At the MACE-MPA-0 (machine-learned potential) level, V2TiHfO8 (C222) (remark: doubtful: the cell and its end members may not have kept one structure) shows a mixing energy relative to TiVO4 and HfVO4 in the I-4m2 structure of -2.076 meV atom⁻¹.